Simulation summary

Q: What does r2SCANh give for YTe$_3$ [Cmcm]?
A: The average volume per atom is 30.6 Å³/atom.

Q: What does revPBE+D3 give for CaWO4 [I41/a]?
A: The static relative permittivity is 11.1.
In experiments on it, the static permittivity is 10 (ceramic, microwave frequency).